{"formula": "Ge1 Si1 Sn2", "sg": "P2₁/m", "xc": "PBEsol", "elastic-constant Debye temperature TD [K]": 276.2}